DFT results

compound & theory & result \\
\hline
Pm-3m SrTl(100)/Fm-3m SrO(100) & r2SCAN+rVV10 & d$_{min}$ (film–substrate) 2.38 Å; interfacial dipole shift 1.96 eV \\
Pnma LaGaO$_3$(001)/R3c BiAlO$_3$(11-20) & r2SCAN+rVV10 & d$_{min}$ (film–substrate) 1.92 Å \\
Pnma PtSi(100)/P6$_3$mc AlN(0001)B, lattice match 3 & r2SCAN+rVV10 & d$_{min}$ (film–substrate) 1.76 Å; interfacial dipole shift 1.95 eV \\
Pm-3n Nb$_3$Ge(111)/P6$_3$/mmc BN(0001) & r2SCAN+rVV10 & d$_{min}$ (film–substrate) 2.46 Å; interfacial dipole shift 0.645 eV \\
P2$_1$/m ZrTe$_3$(001)/Fd-3m Ge(100) & r2SCAN+rVV10 & d$_{min}$ (film–substrate) 2.69 Å; interfacial dipole shift 0.191 eV \\
Fm-3m VN(100)/Pm-3m SrTiO$_3$(100) & r2SCAN+rVV10 & d$_{min}$ (film–substrate) 2.02 Å; interfacial dipole shift -0.292 eV \\
Fm-3m Al(100)/Fd-3m ZnAl$_2$O$_4$(110), lattice match 4 & r2SCAN+rVV10 & d$_{min}$ (film–substrate) 1.84 Å; interfacial dipole shift -0.181 eV \\
I4/mcm Hf2Si(101) on Pna21 ZnSiN2(010) & r2SCAN+rVV10 & d$_{min}$ (film–substrate) 2.08 Å; interfacial dipole shift -1.23 eV \\
Fm-3m Al(111) on R-3c GaF3(0001) & r2SCAN+rVV10 & d$_{min}$ (film–substrate) 1.72 Å \\
P6$_3$/mmc Ti(10-10)/P6$_3$/mmc BN(0001), lattice match 2 & r2SCAN+rVV10 & d$_{min}$ (film–substrate) 2.19 Å; interfacial dipole shift 0.877 eV \\
Pm-3m HoRh(110)/I-42d ZnSiAs$_2$(110) & r2SCAN+rVV10 & d$_{min}$ (film–substrate) 2.31 Å; interfacial dipole shift -0.691 eV \\
Fm-3m ThSe(100)/F-43m BP(110) & r2SCAN+rVV10 & d$_{min}$ (film–substrate) 2.54 Å; interfacial dipole shift -2.75 eV \\
Fm-3m Au(111) on P-3m1 MgBr2(0001) & r2SCAN+rVV10 & d$_{min}$ (film–substrate) 3.39 Å; interfacial dipole shift 0.680 eV \\
Fm-3m LaH$_2$(110)/Fm-3m SrF$_2$(110), lattice match 3 & r2SCAN+rVV10 & d$_{min}$ (film–substrate) 2.52 Å; interfacial dipole shift 0.896 eV \\
P6/mmm ThIr5(0001) on Fd-3m Si(100) & r2SCAN+rVV10 & d$_{min}$ (film–substrate) 2.30 Å; interfacial dipole shift 0.713 eV \\
Pm-3m FeCo(110)/Fm-3m LiF(100) & r2SCAN+rVV10 & d$_{min}$ (film–substrate) 2.43 Å; interfacial dipole shift 1.51 eV \\
P-6m2 MoP(10-11)/P-3m1 MgCl$_2$(0001) & r2SCAN+rVV10 & d$_{min}$ (film–substrate) 2.89 Å; interfacial dipole shift 0.952 eV \\
P6/mmm ThNi$_2$(10-11)/Pm-3m Sr$_3$BiN(100) & r2SCAN+rVV10 & d$_{min}$ (film–substrate) 1.98 Å; interfacial dipole shift 1.74 eV \\
Im-3m Mo(110)/P-1 CaGe$_2$O$_5$(010) & r2SCAN+rVV10 & d$_{min}$ (film–substrate) 2.06 Å; interfacial dipole shift 0.0437 eV \\
F-43m ZnTe(110)/Pn-3m Cu$_2$O(110) & r2SCAN+rVV10 & d$_{min}$ (film–substrate) 1.99 Å \\
P6$_3$22 Ni$_3$N(10-11)/P6$_3$mc InN(10-10) & r2SCAN+rVV10 & d$_{min}$ (film–substrate) 1.85 Å; interfacial dipole shift -0.276 eV \\
I4/mcm Zr$_2$Si(101)/Fm-3m NaF(100), lattice match 2 & r2SCAN+rVV10 & d$_{min}$ (film–substrate) 2.21 Å; interfacial dipole shift 2.13 eV \\
Fm-3m Au(111)/Fd-3m Mg$_2$GeO$_4$(111) & r2SCAN+rVV10 & d$_{min}$ (film–substrate) 2.12 Å; interfacial dipole shift -0.461 eV \\
Cmcm CaAg(010)/Fm-3m LiF(100) & r2SCAN+rVV10 & d$_{min}$ (film–substrate) 2.52 Å; interfacial dipole shift 1.66 eV \\